DFT results

Sr3Ir4Si4 (I-43m) by r²SCAN -> plasma frequency 2.19 eV, rms Fermi velocity 2.67 ×10⁵ m/s, resistivity times mean free path 32.6 ×10⁻¹⁶ Ω m²
Zr-Pt-Al compound ZrPtAl2 (Pnma, No. 62) by r²SCAN -> plasma frequency 1.63 eV, rms Fermi velocity 3.54 ×10⁵ m/s, resistivity times mean free path 69.5 ×10⁻¹⁶ Ω m², lowest plasma frequency 1.23 eV, highest plasma frequency 1.87 eV, resistivity times mean free path along best axis 52.0 ×10⁻¹⁶ Ω m²